Computed values

Formula & Case & Theory & Remark & Bader charge of Ni at the transition state of migration [e] & Total spin magnetic moment at the top of the migration barrier [μB] & Ni nearest-neighbor distance at the top of the migration barrier [angstrom] & E_strain of the glass (transition state of migration) [eV] \\
\hline
an extra Ni atom in amorphous Y2Si2O7 & charge 0, mean over cells & DFT (r2SCAN) & a learned potential made the glass & 0.18 & 0.0 & 1.89 & 0.55 \\